[r²SCAN] Pt8Rh in I4/mmm, +0.75% uniaxial strain along [001]: density of states within about 0.2 eV of the Fermi level = 1.816 states/eV per atom, energy relative to the unstrained cell = 0.445 meV/atom, uniaxial stress, positive in tension = 1.144 GPa
[HSE06] VNi3Se4 in P-42m: density of states within about 0.2 eV of the Fermi level = 0.719 states/eV per atom
[PBEsol] Pt5PbP in P4/mmm, +1.2% biaxial strain in the (110) plane: density of states within about 0.2 eV of the Fermi level = 0.365 states/eV per atom, energy relative to the unstrained cell = 5.388 meV/atom, mean in-plane stress, positive in tension = 4.344 GPa
[r²SCAN] CaPRh in P42/mmc: density of states within about 0.2 eV of the Fermi level = 0.556 states/eV per atom
[TPSS] TaNbPtCo3 in R3m: density of states within about 0.2 eV of the Fermi level = 1.362 states/eV per atom
[LAK] WRu5Al4 in P4/mmm: density of states within about 0.2 eV of the Fermi level = 0.678 states/eV per atom
[r²SCAN] YPdHg in P-62m, on the lattice of YPdTl: density of states within about 0.2 eV of the Fermi level = 0.744 states/eV per atom
[HSE06] Mg2ScZn in I4/mmm: density of states within about 0.2 eV of the Fermi level = 0.302 states/eV per atom
[rVV10] CoF2MnO2 in Cmmm, on the lattice of CrMnO2F2: density of states within about 0.2 eV of the Fermi level = 0.717 states/eV per atom, spin polarisation near the Fermi level = 11.84 %, largest spin moment on one atom = 3.294 μB
[LDA] AlC2GeMo4 in P-6m2, on the lattice of Nb4AlGeC2: density of states within about 0.2 eV of the Fermi level = 0.613 states/eV per atom
[GW (G0W0 from PBEsol)] ScV2 in P6/mmm: density of states within about 0.2 eV of the Fermi level = 0.953 states/eV per atom, mean Fermi velocity = 2.573 10⁵ m/s
[optB88-vdW] Al5Co4Ir in P4/mmm (remark: doubtful): density of states within about 0.2 eV of the Fermi level = 0.465 states/eV per atom, largest spin moment on one atom = 0.003 μB
[LDA] Ba2Au4Zn3Ga in P-4m2, +4.5% biaxial strain in the (001) plane: density of states within about 0.2 eV of the Fermi level = 0.368 states/eV per atom
[r²SCAN] CoPd4Zn in P4/mmm, at 12 GPa (remark: doubtful: the cells may be in different spin or electronic states, so their differences needn't come from the stated change): density of states within about 0.2 eV of the Fermi level = 0.612 states/eV per atom, spin polarisation near the Fermi level = -52.10 %, largest spin moment on one atom = 2.225 μB, orbital moment of the most magnetic element = 0.102 μB
[SOGGA11] AlCoPtTi in I-4m2: density of states within about 0.2 eV of the Fermi level = 0.577 states/eV per atom, mean Fermi velocity = 2.163 10⁵ m/s
[WC] CoHfMnPt in Pmmm, +1% biaxial strain in the (001) plane: density of states within about 0.2 eV of the Fermi level = 0.648 states/eV per atom, mean Fermi velocity = 3.528 10⁵ m/s, spin polarisation near the Fermi level = -62.15 %, largest spin moment on one atom = 3.086 μB
[LDA] BrI in P63/mmc: density of states within about 0.2 eV of the Fermi level = 0.916 states/eV per atom, mean Fermi velocity = 1.907 10⁵ m/s
[vdW-DF3-opt2] Pt4TiZr3 in Pmmm: density of states within about 0.2 eV of the Fermi level = 1.019 states/eV per atom
[N12] Ni2CuIn5 in Imm2: density of states within about 0.2 eV of the Fermi level = 0.456 states/eV per atom
[BEEF-vdW] Pd3Pt2Si4 in P3m1, at 5 GPa: density of states within about 0.2 eV of the Fermi level = 0.363 states/eV per atom
[PBEsol] Cu3Pd4Sn2 in C2/m, -1% biaxial strain in the (100) plane: density of states within about 0.2 eV of the Fermi level = 0.282 states/eV per atom, energy relative to the unstrained cell = 2.305 meV/atom, mean in-plane stress, positive in tension = -2.553 GPa
[PBEsol] Cu6Sn in R-3m, +2.25% biaxial strain in the (10-10) plane, other dimensions held: density of states within about 0.2 eV of the Fermi level = 0.306 states/eV per atom, energy relative to the unstrained cell = 11.81 meV/atom, mean in-plane stress, positive in tension = 6.095 GPa
[PBEsol] Ga3Y in Pm-3m: density of states within about 0.2 eV of the Fermi level = 0.403 states/eV per atom, mean Fermi velocity = 7.625 10⁵ m/s
[rMS-RPBEl] MnIr2Al3 in P4/mmm, -2.4% biaxial strain in the (110) plane: density of states within about 0.2 eV of the Fermi level = 0.297 states/eV per atom, spin polarisation near the Fermi level = -65.87 %, largest spin moment on one atom = 1.593 μB